{"formula": "Ba6Sb3P", "sg": "P21/c", "xc": "r2SCAN + spin-orbit coupling", "spin splitting of the valence band [meV]": 0.00, "coefficient α of the SOC-induced valence-band spin splitting [eV Å]": 0.00, "energy separation of the spin-split conduction bands [meV]": 0.00, "SOC-induced spin-splitting parameter α (conduction band) [eV Å]": 0.00}
{"formula": "NbWMo", "sg": "C2/m", "xc": "DFT-r2SCAN", "maximum ρλ over the transport axes [×10⁻¹⁶ Ω m²]": 8.60}
{"formula": "YAuAs2", "sg": "Cmce", "xc": "DFT-r2SCAN", "electronic density of states at the Fermi level N(EF) [per eV per atom]": 0.15}
{"formula": "Fr2NaEuI6", "sg": "Fm-3m", "xc": "DFT-HSE06", "calculated Eg^dir [eV]": 0.61}